Computed values

ordered MgSe0.5Te0.5 [R3m, No. 160], (11-20) surface, 10.9 Å slab
functional: HSE06
electron affinity (EA): 3.14 eV

Ti2ZrMoC4 [R3m, No. 160], neutral C vacancy (next to 3 Mo and 3 Zr), 32-atom cell, μ_i = μ_i(pure element)
functional: MACE-MPA-0 (machine-learned potential)
formation energy: -0.31 eV